Computed values

V4MoPt5 [P4/mmm] / r2SCAN meta-GGA / density of states within about 0.4 eV of the Fermi level: 0.743 states/eV per atom
PdTe [R3̄m], neutral vacant Te site (Va_Te), 28-atom cell / rVV10 / density of states within about 0.4 eV of the Fermi level: 0.586 states/eV per atom